First-principles data

formula & symmetry & lab value & functional & result \\
\hline
Ru3Ba4O10 & #64 & - & r2SCAN & calculated Eg (direct) 0.47 eV \\
B1 RbF & - & zone-centre LO phonon 286 cm⁻¹ (infrared reflectivity oscillator fit) & revPBE+D3 & highest vibrational frequency at Γ including longitudinal-transverse optical splitting 255 cm⁻¹; zone-center LO phonon frequency 255 cm⁻¹ \\
CdSmCsSe3 & #63 & - & B3LYP & ΔEf -1.60 eV/atom \\
BiO(IO3) & Pca21 & - & r²SCAN, corrected for spin-orbit coupling & ΔEf -0.69 eV/atom \\